Computed values

When La2PdAl2 (space group C2/m) is calculated with PBEsol, the softest optical mode frequency at q = 0 (negative if unstable) is 49.43 cm^-1.

We ran PET-OMat-S (machine-learned potential) on RhCu2Al3 (space group P-3m1) and found that its softest optical mode frequency at q = 0 (negative if unstable) is 104.0 cm^-1.

When ordered Mg0.25Hg0.25Zn0.5S (space group R3m) is calculated with PBEsol, the softest optical mode frequency at q = 0 (negative if unstable) is 30.85 cm^-1.

When SrRh2Al2 (space group P4/nmm) is calculated with PBEsol, the softest optical mode frequency at q = 0 (negative if unstable) is 68.82 cm^-1.

We ran PBEsol on Mg6PtAg2 (space group P-3m1) and found that its softest optical mode frequency at q = 0 (negative if unstable) is 39.78 cm^-1.

When CoNi5Cu4 (space group P4/mmm) is calculated with MACE-MPA-0 (machine-learned potential), the softest optical mode frequency at q = 0 (negative if unstable) is 61.49 cm^-1.

We ran PBEsol on Zr6In2N (space group Fm-3m) and found that its softest optical mode frequency at q = 0 (negative if unstable) is 76.65 cm^-1.

When MgZnIn (space group P-6m2) is calculated with PBEsol, the softest optical mode frequency at q = 0 (negative if unstable) is 40.57 cm^-1.

When Sc2In2S (space group R-3m) is calculated with PBEsol, the softest optical mode frequency at q = 0 (negative if unstable) is 47.17 cm^-1.

We ran PBEsol on CrRh2Co (space group I4/mmm) (remark: doubtful) and found that its softest optical mode frequency at q = 0 (negative if unstable) is 147.1 cm^-1.

When BaHAt (space group P4/nmm) is calculated with PET-MAD-S 1.6 (machine-learned potential), the softest optical mode frequency at q = 0 (negative if unstable) is 45.89 cm^-1.

When NbNi4P2 (space group P42/mnm) is calculated with MACE-MPA-0 (machine-learned potential), the softest optical mode frequency at q = 0 (negative if unstable) is 65.53 cm^-1.

We ran PBEsol on In3As2Sb (space group Cmc21) and found that its softest optical mode frequency at q = 0 (negative if unstable) is 30.90 cm^-1.

We ran MACE-MPA-0 (machine-learned potential) on BaCaGa (space group P4/nmm) and found that its softest optical mode frequency at q = 0 (negative if unstable) is 49.42 cm^-1.

When Ag8As (space group I4/mmm) is calculated with MACE-MPA-0 (machine-learned potential), the softest optical mode frequency at q = 0 (negative if unstable) is 69.61 cm^-1.

When La2Ir2Cu (space group Immm) is calculated with PET-MAD-S 1.6 (machine-learned potential), the softest optical mode frequency at q = 0 (negative if unstable) is 66.30 cm^-1.

We ran PET-OMat-S (machine-learned potential) on MgNi2In (space group P63/mmc) and found that its softest optical mode frequency at q = 0 (negative if unstable) is 89.16 cm^-1.

When Ti6MoCo5 (space group Immm) is calculated with PBEsol, the softest optical mode frequency at q = 0 (negative if unstable) is 137.3 cm^-1.

We ran MACE-MPA-0 (machine-learned potential) on YTiIr2Al (space group I-4m2) and found that its softest optical mode frequency at q = 0 (negative if unstable) is 95.18 cm^-1.

We ran PBEsol on LiSrZnF6 (space group P312) and found that its softest optical mode frequency at q = 0 (negative if unstable) is 81.06 cm^-1.

We ran PBEsol on TiAu3Zn2 (space group P4/mmm) and found that its softest optical mode frequency at q = 0 (negative if unstable) is 51.85 cm^-1.

We ran PBEsol on Nb3IrPt2 (space group P4/mmm) and found that its softest optical mode frequency at q = 0 (negative if unstable) is 75.26 cm^-1.

When FeCoSi (space group P-62m) is calculated with PBEsol, the softest optical mode frequency at q = 0 (negative if unstable) is 157.7 cm^-1.

We ran rVV10 on TiVSn2S8 (space group P2/m) and found that its softest optical mode frequency at q = 0 (negative if unstable) is -166.9 cm^-1.

When CsScCdBr6 (space group P312) is calculated with PBEsol, the softest optical mode frequency at q = 0 (negative if unstable) is 30.40 cm^-1.

When scheelite-type strontium chromate(VI) is calculated with MACE-MPA-0 (machine-learned potential), the softest optical mode frequency at q = 0 (negative if unstable) is 79.83 cm^-1.

We ran PET-OMAD-S (machine-learned potential) on Ta6W5Mo (space group Immm) and found that its softest optical mode frequency at q = 0 (negative if unstable) is 101.1 cm^-1.

When Ca2Pd6As3 (space group P-62m) is calculated with SevenNet-0 (machine-learned potential), the softest optical mode frequency at q = 0 (negative if unstable) is 52.48 cm^-1.

We ran PET-OMAD-S (machine-learned potential) on YAu6Al (space group C2/m) and found that its softest optical mode frequency at q = 0 (negative if unstable) is 46.75 cm^-1.

We ran r2SCAN on FeCo3 (space group P-3m1) (remark: doubtful) and found that its softest optical mode frequency at q = 0 (negative if unstable) is -118.3 cm^-1.

We ran PBEsol on Sr2Ag2ZrS5 (space group C2/m) and found that its softest optical mode frequency at q = 0 (negative if unstable) is 11.65 cm^-1.

We ran PBEsol on Sc2SiS (space group R-3m) and found that its softest optical mode frequency at q = 0 (negative if unstable) is 194.4 cm^-1.